First-principles data

When the Mn-on-Al substitutional defect at a CsCl-type RuAl Σ5 (210)[001] symmetric tilt CSL boundary (areal solute density 0.84 atoms/nm²) is calculated with r2SCAN meta-GGA (remark: not checked against measurements), the ΔE_seg, most stable site, referenced to the like site in bulk RuAl (negative for binding) is -0.06 eV.